Calculated properties

With PBE+rVV10L+U, we obtain for a 2D form of Br₄CrO₄V₃ (remark: doubtful: it includes the strain energy of another functional's geometry) an energy of mixing from VOBr and CrOBr as such sheets of -16.67 meV/atom.